Computed values

Q: What does DFT-LDA give for GePdPt in #186?
A: The calculated band gap is 0.0 eV.